DFT results

We ran PBEsol on ScAl2B2N5 (Imm2) and found that its average volume per atom is 9.0 Å³/atom.
When trigonal Pb5SnS4Se2 (No. 164) ((11-20) plane strained biaxially by +2.4%) is calculated with PBEsol (remark: without LO-TO splitting), the highest phonon wavenumber at q = 0 (without LO–TO splitting) is 221 cm^-1.
We ran rVV10 on Ti2Mo2Se5Te3 (P3m1) and found that its average volume per atom is 24.1 Å³/atom.
When rhombohedral InGaAl2O6 (No. 160) is calculated with MACE-MPA-0 (machine-learned potential), the average volume per atom is 10.7 Å³/atom.
When L12 FePd3 (Pm-3m) is calculated with vdW-DF-cx (remark: doubtful), the mean Fermi speed is 2.755 10⁵ m/s.
We ran r2SCAN on rhombohedral ordered Ba0.5Sr0.5Te (No. 166) (-1.5% uniaxial strain parallel to [11-20]) (remark: without LO-TO splitting) and found that its highest phonon wavenumber at q = 0 (without LO–TO splitting) is 135 cm^-1.
When monoclinic In3GaAlP5 (No. 8) is calculated with r2SCAN, the εs is 11.8.
We ran LDA on tetragonal ordered Sr0.5Ca0.5O (No. 123) (3/3 SL) and found that its calculated band gap Eg is 3.24 eV.
We ran r2SCAN on trigonal In3Ga2AlP6 (No. 156) and found that its me* is 0.20 mₑ.
When cubic PtPdNi4 (No. 216) is calculated with HSE06, the density of electronic states g(E) within roughly 0.2 eV on either side of the Fermi level is 0.408 states/eV per atom, the spin polarization near the Fermi level is -53.85 % and the maximum atom-resolved spin moment is 0.888 μ_B.
We ran HSE06 on YPtZnAl2 (I4mm) and found that its density of electronic states g(E) within roughly 0.2 eV on either side of the Fermi level is 0.407 states/eV per atom.
We ran r²SCAN+SOC on rhombohedral Cu3S2 (No. 155) and found that its density of electronic states g(E) within roughly 0.4 eV on either side of the Fermi level is 0.712 states/eV per atom.
We ran HSE06 on La4SnPb3O4 (I4mm) (remark: doubtful) and found that its density of electronic states g(E) within roughly 0.4 eV on either side of the Fermi level is 0.243 states/eV per atom.
When trigonal lithium hexafluorosilicate (No. 162) is calculated with optB86b-vdW, the me* is 0.71 mₑ.
When CsVOBrCl3 (P1) (+1% biaxial strain in the (100) plane) is calculated with r2SCAN (remark: without LO-TO splitting), the highest phonon wavenumber at q = 0 (without LO–TO splitting) is 1065 cm^-1.
We ran RS-DDH on pyrite-type GeN2 ((001) plane strained biaxially by +1.5%) and found that its calculated band gap Eg is 3.47 eV.
When BaSrCu4 (Immm) is calculated with PET-OMat-S (machine-learned potential), the average volume per atom is 23.5 Å³/atom.
We ran r2SCAN on 211 MAX phase vanadium aluminum carbide and found that its average volume per atom is 11.8 Å³/atom.
When cubic ordered Ta0.5Nb0.5Co3 (No. 225) ((110) plane strained biaxially by +1%) is calculated with HSE06, the density of electronic states g(E) within roughly 0.2 eV on either side of the Fermi level is 0.368 states/eV per atom, the elastic strain energy is 4.070 meV per atom and the mean in-plane stress σ∥ (positive = tensile) is 5.521 GPa.
We ran M06 on orthorhombic InPS3 (No. 71) (remark: doubtful: the run may have ended in a false, metastable or unconverged electronic or spin state) and found that its calculated lowest direct bandgap is 3.454 eV.
We ran EV93 on tetragonal Li2InAlSe4 (No. 82) and found that its direction-averaged hole mass mh (harmonic mean) is 0.721 mₑ.
We ran LDA on tetragonal Ca2IrH5 (No. 107) and found that its lowest Γ-point phonon frequency excluding acoustic modes (imaginary reported as negative) is 160.2 cm^-1.
When δ-AuSn is calculated with HSE06 (remark: without LO-TO splitting), the highest phonon wavenumber at q = 0 (without LO–TO splitting) is 154 cm^-1.
When orthorhombic GaAl2P3 (No. 71) is calculated with HSE06, the density of electronic states g(E) within roughly 0.2 eV on either side of the Fermi level is 0.346 states/eV per atom.